Calculated properties

Calculations on conduction electrons in PRhSe in P2$_{1}$3 with r2SCAN + SOC (remark: The undoped crystal's own electrons and holes change the coefficient by 10 μV/K or more up to 10¹⁸ per cm³ at 900 K, and the second set's often at heavier doping and lower temperature too. Those values hang on the gap, and on giving electrons and holes the same relaxation time. r2SCAN usually makes a gap too narrow. HSE06 gives these bands a gap of 1.79 eV) yield a thermopower at room temperature for a doping level of 1e+18 cm⁻³ of -724 uV/K, a thermopower at room temperature for a doping level of 1e+19 cm⁻³ of -526 uV/K, a thermopower at room temperature for a doping level of 1e+20 cm⁻³ of -330 uV/K and a thermopower at room temperature for a doping level of 1e+21 cm⁻³ of -152 uV/K.